Q: What does r2SCAN+rVV10 shifted to the HSE06 gap give for CuHP2O6 (C2/c)?
A: The long-wavelength index of refraction is 1.68, the optical dielectric constant is 2.81, the index of refraction at 589 nm is 1.70, the long-wavelength birefringence is 0.035, the optical birefringence at 589 nm is 0.029 and the Abbe number Vd is 41.

Task: estimate the r2SCAN shifted to the HSE06 gap result for Nb4Ag2O11 (R-3c).
Answer: long-wavelength index of refraction 2.39, optical dielectric constant 5.71, index of refraction at 589 nm 2.50, long-wavelength birefringence 0.118, optical birefringence at 589 nm 0.160 and Abbe number Vd 16

Q: What does r2SCAN+rVV10 shifted to the HSE06 gap give for C5H4BrNO3 (Pna21)?
A: The long-wavelength index of refraction is 1.88, the optical dielectric constant is 3.54, the index of refraction at 589 nm is 1.99, the long-wavelength birefringence is 0.325, the optical birefringence at 589 nm is 0.408 and the Abbe number Vd is 8.7.

Task: estimate the r2SCAN shifted to the HSE06 gap result for K3PtHS2O6Cl2 (Cmc21).
Answer: long-wavelength index of refraction 1.72, optical dielectric constant 2.96, index of refraction at 589 nm 1.75, long-wavelength birefringence 0.105, optical birefringence at 589 nm 0.120 and Abbe number Vd 31

Task: estimate the r2SCAN+rVV10 shifted to the HSE06 gap result for BaPdCl4 (Pbcn).
Answer: long-wavelength index of refraction 1.92, optical dielectric constant 3.68, index of refraction at 589 nm 1.98, long-wavelength birefringence 0.243, optical birefringence at 589 nm 0.290 and Abbe number Vd 20

Q: What does r2SCAN+rVV10 shifted to the HSE06 gap give for CdRbCsBr4 (P21/m)?
A: The long-wavelength index of refraction is 1.74, the optical dielectric constant is 3.01, the index of refraction at 589 nm is 1.77, the long-wavelength birefringence is 0.019, the optical birefringence at 589 nm is 0.021 and the Abbe number Vd is 30.

Q: What does r2SCAN+rVV10 shifted to the HSE06 gap give for AsCl3 (P212121)?
A: The long-wavelength index of refraction is 1.89, the optical dielectric constant is 3.59, the index of refraction at 589 nm is 1.94, the long-wavelength birefringence is 0.137, the optical birefringence at 589 nm is 0.152 and the Abbe number Vd is 27.

Q: What does r2SCAN+rVV10 shifted to the HSE06 gap give for NpLa2Rb3Te6 (C2/m)?
A: The long-wavelength index of refraction is 2.37, the optical dielectric constant is 5.62, the index of refraction at 589 nm is 2.62, the long-wavelength birefringence is 0.183, the optical birefringence at 589 nm is 0.357 and the photon energy at which the direct absorption coefficient reaches 1 μm⁻¹ is 2.30 eV.